Computed values

- clean Si(100)-p(2×2) (buckled dimers) + 10.2 Cl/nm², one impact of a neutral 25 eV Xe atom, normal incidence, aim point 0.1 Å from the highest-lying Si, line–atom distances 1.85 Å (Cl, 1.0 Å above top) and 0.10 Å (Si, at top), 0 K slab, at the peak of the force on the projectile: r²SCAN (remark: not checked against measurements; one trajectory, not a mean) system potential energy measured from that of the unperturbed target and the free projectile 9.96 eV
- amorphous SiO2 with fluorine, reconstructed, one impact of a neutral 25 eV Xe atom, normal incidence, impact line 0.56 Å from a F atom 1.4 Å below the top and 0.92 Å from a Si atom 2.3 Å below the top, slab at 0 K, at peak force on the projectile: HSE06 on r2SCAN geometries (remark: not checked against measurements; one trajectory, not a mean; a learned potential made the glass) system potential energy measured from that of the unperturbed target and the free projectile 4.46 eV